Calculated properties

gallium monoarsenide [F-43m, no. 216], Ti on Ga's site at the As core of the 90° Shockley partial, Burgers vector 1/6⟨112⟩, line along ⟨110⟩, glide plane (111), core structure: glide set, with the double-period reconstruction, one defect per 16.0 Å of line / HSE06 on r2SCAN geometries (remark: not checked against measurements; includes the potential of a charged line, which depends on the cell) / (0/-1) transition level above the bulk valence band maximum for the defect at the dislocation core: 0.38 eV / (-1/-2) transition level above the bulk valence band maximum for the defect at the dislocation core: 0.73 eV